DFT results

We ran r2SCAN meta-GGA on the europium palladium silicide Eu$_2$Pd$_3$Si (R-3m, No. 166) and found that its V/N is 19.0 Å³/atom. We ran r2SCAN meta-GGA on intermetallic Y$_2$MgCu$_3$Ga$_4$ (P-4m2, No. 115) and found that its average partial charge on yttrium by Bader partitioning is 1.69 e, its average partial charge on magnesium by Bader partitioning is 1.52 e, its average partial charge on copper by Bader partitioning is -0.75 e and its average partial charge on gallium by Bader partitioning is -0.66 e. When intermetallic Sr$_3$In$_3$Ga$_2$ (Cmcm, No. 63) is calculated with r2SCAN meta-GGA, the elastic tensor component C$_{44}$ is 25.4 GPa, the elastic tensor component C$_{55}$ is 37.5 GPa and the elastic tensor component C$_{66}$ is 27.6 GPa. We ran r2SCAN+rVV10 shifted to the HSE06 gap on C$_7$H$_7$ClN$_2$ (P-1, No. 2) and found that its direct-transition absorption onset at α = 1 × 10⁴ cm⁻¹ is 4.63 eV, its calculated offset of the absorption onset above the band gap is 0.16 eV, its direct-transition absorption onset at α = 10 × 10⁴ cm⁻¹ is 4.64 eV, its direct optical absorption coefficient α at λ = 589 nm is 0.00 per μm and its ideal solar cell efficiency for a 0.5 μm thick absorber with direct absorption only is 0.0 %. When Mn$_2$AmCmO$_6$ (Pmn2$_1$, No. 31) is calculated with r2SCAN+U, the N_3d(E$_F$) of Mn in states/(eV·Mn atom) is 0.025, the N_6d(E$_F$) of Am in states/(eV·Am atom) is 0.004, the N_5f(E$_F$) of Am in states/(eV·Am atom) is 0.20, the Cm 6d partial density of states at the Fermi level per eV per Cm atom is 0.001, the Cm 5f partial density of states at the Fermi level per eV per Cm atom is 0.003 and the N_2p(E$_F$) of O in states/(eV·O atom) is 0.008. We ran r2SCAN meta-GGA on Mn4P6N12S (I-43m) and found that its Pugh's ratio B/G is 2.19, its v$_l$ is 8.39 km s⁻¹, its transverse sound velocity is 4.47 km s⁻¹, its average sound velocity is 4.99 km s⁻¹, its Debye temperature θ$_D$ is 641 K and its minimum lattice thermal conductivity κ$_{min}$ is 1.8 W/(m·K). When intermetallic Ni$_2$PdPtSn$_2$ (P4mm, No. 99) is calculated with r2SCAN meta-GGA, the Fermi-level DOS including spin-orbit effects is 0.32 per eV per atom. When intermetallic TaV$_6$Al (Amm2, No. 38) is calculated with r2SCAN meta-GGA, the ρλ along the worst axis is 19.1 ×10⁻¹⁶ Ω m². We ran r2SCAN meta-GGA on the barium zirconium niobium oxide Ba$_2$ZrNbO$_6$ (Fm-3m, No. 225) and found that its G is 95.7 GPa, its elastic modulus (E) is 243 GPa, its Poisson's ratio is 0.27, its mass per unit volume is 6.44 g/cm3, its hydrostatic bulk modulus is 174 GPa and its universal anisotropy index (5G_V/G$_R$ + K$_V$/K$_R$ − 6) is 0.17. We ran r2SCAN+rVV10 on the magnesium zinc telluride MgZnTe$_2$ (Pna2$_1$, No. 33) and found that its V/N is 30.7 Å³/atom. When the rubidium nickel scandium fluoride RbNiScF$_6$ (Imma, No. 74) is calculated with r2SCAN+U, the conduction-band effective mass is 3.50 m_0. When Cs$_3$Sb$_2$Br$_9$ (P-3m1, No. 164) is calculated with r2SCAN+rVV10, the electric field gradient V$_{zz}$ at Sb is -3.97 ×10²¹ V/m², the electric field gradient asymmetry η at the antimony nucleus is 0.00, the absolute value of eQV_zz/h at the antimony nucleus is 52.1 MHz and the maximum antimony nuclear quadrupole resonance (NQR) frequency is 15.6 MHz. We ran r2SCAN meta-GGA on intermetallic Pt$_5$InBi (P4/mmm, No. 123) and found that its average partial charge on platinum by Bader partitioning is -0.40 e, its average partial charge on indium by Bader partitioning is 1.18 e and its average partial charge on bismuth by Bader partitioning is 0.79 e. When Sc$_2$AsS (P6$_3$/mmc, No. 194) is calculated with r2SCAN meta-GGA, the ρλ along the worst axis is 26.9 ×10⁻¹⁶ Ω m². When the copper zinc platinum oxide CuZnPtO$_4$ (Imma, No. 74) is calculated with r2SCAN+U, the absolute value of eQV_zz/h at the zinc nucleus is 2.19 MHz and the maximum zinc nuclear quadrupole resonance (NQR) frequency is 0.589 MHz. We ran r2SCAN meta-GGA on the radium protactinium titanium oxide Ra$_2$PaTiO$_6$ (Fm-3m, No. 225) and found that its electric field gradient V$_{zz}$ at Ra is -1.95 ×10²¹ V/m², its electric field gradient asymmetry η at the radium nucleus is 0.00, its electric field gradient V$_{zz}$ at Ti is 2.68 ×10²¹ V/m², its electric field gradient asymmetry η at the titanium nucleus is 0.00, its absolute value of eQV_zz/h at the titanium nucleus is 16.0 MHz and its maximum titanium nuclear quadrupole resonance (NQR) frequency is 3.43 MHz.